First-principles data

When YTeF (P6<sub>3</sub>/mmc) (uniaxial strain ∥ [11-20]: +3.6%, transverse dimensions constant) is calculated with DFT-HSE06, the average nearest-neighbor distance is 2.700 Å, the d<sub>min</sub>(Y–first shell) is 2.362 Å and the maximum first-shell Y–neighbour separation r<sub>max</sub> is 3.042 Å.